Computed values

[r2SCAN, from the optical spectrum] tetragonal Fe4Pt5 [I4/mmm]: Drude plasma frequency = 5.33 eV
[r2SCAN0, of the electrons alone, at long wavelengths] monoclinic LuAM: n_max − n_min = 0.029, n = 1.796